First-principles data

crystal, symmetry, case, functional, ¹⁷O HFC principal value A_ii (lowest in magnitude) [MHz], intermediate-magnitude principal value of the ¹⁷O hyperfine tensor [MHz], ¹⁷O A-tensor eigenvalue of largest magnitude [MHz], core-polarization contribution to the ¹⁷O isotropic hyperfine coupling constant [MHz]
monoclinic HfO₂, P2₁/c, "complex of a substitutional titanium impurity at the hafnium site and a substitutional nitrogen impurity at the oxygen site (Ti_Hf–N_O), charge +2, spin 1/2, on the O site with 3 Hf at a mean 2.08 Å, about C1 symmetry, nucleus: O with 1 Ti at 1.93 Å and 2 Hf at 2.13 to 2.20 Å, 2.46 Å from the atom with the most spin", HSE06, -2.59, -3.12, -30.8, 7.89